First-principles data

With DFT (r2SCAN), we obtain for SbV5 (Cmmm, No. 65) an antimony electric field gradient (Vzz) of -4.17 ×10²¹ V/m², an asymmetry parameter of the electric field gradient at Sb of 0.53, a Sb quadrupolar coupling magnitude of 54.8 MHz and a frequency of the uppermost Sb NQR line of 15.6 MHz.
With DFT (r2SCAN), we obtain for Y4NiPt3 (Pmm2) a L* (CIELAB colour) of 74, a CIELAB red-green coordinate a* of 2, a CIELAB b* of -4 and a chroma C* of 4.